DFT results

At the HSE06 level, a ruthenium interstitial in alpha-aluminum oxide (R-3c) (charge -1, spin 1/2, about C1 symmetry, nucleus: Al with 6 O at 1.86 to 2.05 Å, 2.88 Å from the atom with the most spin) (remark: this charge is never the stable one; the isotropic part lacks core polarization) shows an isotropic ²⁷Al hyperfine coupling a of -10.2 MHz and an axial ²⁷Al hyperfine coupling b (A∥ = a + 2b) of 1.31 MHz.
According to r2SCAN on HSE06 geometries, Ge on Al's site next to O on N's site in wurtzite AlN (P63mc) (charge -1, spin 1/2, about C1 symmetry, nucleus: Al with 1 O at 1.84 Å and 3 N at 1.90 to 1.96 Å, 2.77 Å from the atom with the most spin) (remark: this charge is never the stable one; the isotropic part lacks core polarization) has an isotropic ²⁷Al hyperfine coupling a of 72.7 MHz and an axial ²⁷Al hyperfine coupling b (A∥ = a + 2b) of 10.8 MHz.